Computed values

- Ni2AuSb (Fm-3m): PBEsol volume per atom 14.5 A^3/atom
- hexagonal HfSe (P$\bar{6}$m2): r2SCAN (remark: without LO-TO splitting) maximum zone-center phonon frequency (no LO-TO splitting) 216 cm^-1